Calculated properties

crystal  symmetry  case  theory  frequency at which the normalised accumulated lattice thermal conductivity reaches 50% [cm^-1]  frequency at which the normalised accumulated lattice thermal conductivity reaches 90% [cm^-1]
La2ZnPdO6  P21/c  at 300 K  r2SCAN  51  167